Compound & System & Method & Remark & Result \\
\hline
Si & Ag_{Si}, charge -2, spin 1/2, about C1 symmetry, nucleus: Si with 4 Si at 2.34 to 2.37 Å, 5.92 Å from the atom with the most spin & DD-PBE0 on HSE06 geometries & the isotropic part lacks core polarization & isotropic part of the ²⁹Si hyperfine tensor -14.9 MHz; ²⁹Si dipolar hyperfine coupling T (A∥ = a_iso + 2T) -2.56 MHz \\
In-O bond breaking by H3PO4(aq) in In2O3 modeled as an In(OH)2(H2O)-OIn(OH)2(H2O) cluster & 1 M etchant, 3 more waters treated explicitly, bond from the metal to the incoming group forms first & PBE0-D3(BJ)/SMD//B3LYP-D4 & this method missed its lab check; includes the metal's uptake of water; the metal may hold too few waters; forms with a further bridge, which can be much lower, were left out & ΔG(separated reactants → reactant complex) at 25 °C -79.3 kJ mol⁻¹; Gibbs free energy change at 25 °C from the separated reactants to transition state 1 (In-O bond-forming step) -52.9 kJ mol⁻¹; Gibbs free energy of the first intermediate (bond intact, new non-water ligand on the metal) relative to the separated reactants at 25 °C -64.9 kJ mol⁻¹; ΔG of the second intermediate vs. separated reactants (bond intact, new ligand other than H2O on the metal, 25 °C) -92.0 kJ mol⁻¹; Gibbs free energy of TS3 (In-O bond formation) relative to the separated reactants at 25 °C -76.1 kJ mol⁻¹; IM3 free energy (ΔG) measured from the separate reactants at 25 °C with a new group other than water attached to the metal before bond cleavage -96.0 kJ mol⁻¹ \\
Mn-substituted (112)[1-10] STGB (Mo site) of C11b MoSi2 & areal solute density 2.44 atoms/nm² & r²SCAN & the functionals differ on the solute's moment & manganese solute magnetic moment 1.42 μB \\
Σ37 (43-70) twin boundary in WC-type TaN & - & r²SCAN & not checked against measurements & separation work 4.49 J/m² \\